Q: What does vdW-DF-cx give for a neutral gallium-site vacancy (site 1 of 2) in Mg3Ga2GeO8 (No. 8) (28 atoms per supercell, pure elements as reference) (remark: doubtful: it includes the strain energy of another functional's geometry)?
A: The defect formation energy is 8.76 eV.